Calculated properties

At the r²SCAN ΔSCF on r²SCAN+rVV10 geometries level, a C atom (bonded to 2 F and C, and to Ru of the surface) of intact adsorbed hexafluorobutadiene on 0.25 ML O(hcp)/Ru(0001)-(2×2) (coverage = 0.99/nm2) (remark: its lab check passed, but had no case like this; at best metastable, as a reacted form is lower; a bond of the surface opens) shows an E_B(C 1s) (E_F = 0, calibrated to one experimental line) of 287.34 eV. According to HSE06 ΔSCF on r²SCAN+rVV10 geometries, a C atom (in a molecule with no bond to the surface; bonded to 2 H, C and Si) of intact adsorbed Si(nPr)(OMe)3 on amorphous SiO2 with 4.1 Si-CH3 per nm² (coverage 0.69 per nm²) (remark: its lab check passed, but had no case like this; one small patch, and a learned potential made the glass) has a C 1s core-electron binding energy (CEBE) from the adsorbate-free substrate's vacuum level on a scale anchored to one measured line of 289.09 eV. At the r²SCAN ΔSCF on r²SCAN+rVV10 geometries level, a C atom (in C2H7HfNO; bonded to 3 H and N; one of 2 alike) of the adsorbed product of the step (O)2Hf(NMe2)2* + H2O → (O)2Hf(NMe2)(OH)* + HNMe2 (earlier: Hf(NMe2)4 binds at O-H and loses NMe2 as HNMe2, then the grafted group loses NMe2 as HNMe2 to another O-H) on hydroxylated m-HfO2(-111) with terminal and bridging OH coverages of 2.3 and 2.3 nm⁻² (coverage = 0.76/nm2) (remark: its lab check passed, but had no case like this; the product may have lower forms) shows a C 1s core-electron binding energy (CEBE) from the adsorbate-free substrate's vacuum level on a scale anchored to one measured line of 290.52 eV. At the r²SCAN ΔSCF on r²SCAN+rVV10 geometries level, a C atom (bonded to 3 H and C; one of 2 alike) of intact adsorbed Ru(EtCp)2 on bare Mo(110) (coverage 0.89 per nm²) (remark: its lab check passed, but had no case like this; partly dissociated, with a bond stretched by over 18%) shows an E_B(C 1s) (E_F = 0, calibrated to one experimental line) of 284.70 eV.